[SCAN+rVV10] PtSSe (P3m1, No. 156): energy of mixing ΔE_mix (reference states: PtS2 and PtSe2, both in space group P-3m1) = 12.15 meV/atom